DFT results

compound	case	functional	remark	energy barrier for migration in three dimensions [eV]
zinc-blende BN	interstitial Cr (Crᵢ) diffusion, q=+2, unpaired electrons: 2	RPA+ on r2SCAN's orbitals	this method missed its lab check	2.23